Computed values

formula & symmetry & case & theory & remark & isotropic hf interaction constant a of ⁶⁹Ga [MHz] & anisotropic part (A∥ − a$_{iso}$)/2 of the ⁶⁹Ga hyperfine interaction [MHz] \\
\hline
β-Ga2O3 & C2/m & vanadium (V, which isn't a vacancy) on Ga's site, charge 0, spin 1, on the Ga site with 6 O at a mean 2.00 Å, about Cs symmetry, nucleus: Ga with 4 O at 1.83 to 1.86 Å, 3.34 Å from the atom with the most spin, mean of 2 alike & DFT-HSE06 & the isotropic part lacks core polarization & 20.7 & 1.15 \\
GaAs & - & vacancy on the As sublattice next to a Si-on-As substitution, charge +1, spin 1/2, about Cs symmetry, nucleus: Ga with 4 As at 2.45 to 2.48 Å, 4.03 Å from the atom with the most spin & PBEsol on HSE06 geometries & this charge is never the stable one; the isotropic part lacks core polarization & 52.7 & 3.65 \\
GaN & - & Mn-on-Ga substitution next to a B-on-Ga substitution, charge -1, spin 5/2, about C1 symmetry, nucleus: Ga with 4 N at 1.91 to 1.96 Å, 3.25 Å from the atom with the most spin & r2SCAN on HSE06 geometries & the isotropic part lacks core polarization; in a test radical the isotropic part was over 25% off the all-electron value & 11.9 & 0.60 \\
theta-Al$_{2}$O$_{3}$ & - & vacancy on the O sublattice next to a Ga-on-Al substitution, charge -1, spin 1/2, on the Al site with 4 O at a mean 1.77 Å and the O site with 3 Al at a mean 1.79 Å, about C1 symmetry, nucleus: Ga with 3 O at 1.91 to 1.99 Å and 1 Al at 2.42 Å, part of the defect, 3.11 Å from the atom with the most spin & r2SCAN on HSE06 geometries & the isotropic part lacks core polarization; in a test radical the isotropic part was over 25% off the all-electron value & 1951 & 41.1 \\
zinc-blende GaP & F-43m & O on P's site next to Te on P's site, charge +1, spin 1/2, about C1 symmetry, nucleus: Ga with 1 O at 1.95 Å, 2 P at 2.34 to 2.37 Å and 1 Te at 2.67 Å, 3.76 Å from the atom with the most spin & DD-PBE0 on HSE06 geometries & this charge is never the stable one; the isotropic part lacks core polarization & 141 & 5.30 \\